RPBE//rev-vdW-DF2 predicts that AlFI2 adsorbed on Al/Rh-terminated RhAl(110) (remark: the same calculation in rev-vdW-DF2 missed its lab check; a bond is so stretched that an adsorbate may be little more than its pieces; some starts fell apart, so it may be short-lived) has an adsorption energy (negative if bound) of -1.86 eV and a formation energy (against Al(s), HF(g), HI(g) and H2(g)) of -4.82 eV. rev-vdW-DF2//r2SCAN+rVV10 gives W(NtBu)2(NMe2)2 adsorbed on bare Si(100), with buckled dimers (p(2×2)) (coverage 0.42 per nm², intact) (remark: the same calculation in r2SCAN+rVV10 missed its lab check; the gap nearly closes, so it's sensitive to the cell and method) an adsorption energy (negative if bound) of -3.88 eV.